DFT results

According to PET-MAD-S 1.6 (machine-learned potential), RbNaLi$_{2}$O$_{2}$ (No. 31) (uniaxially strained by -1.2% along [001]) has a total energy per atom referenced to zero strain of 0.189 meV per atom and a uniaxial stress σ (positive in tension) of -0.343 GPa. According to PBE+D3(BJ), trigonal Te (No. 154) (ε = -4.5% along [1-100], all other strain components zero) (remark: doubtful) has a total energy per atom referenced to zero strain of 13.45 meV per atom.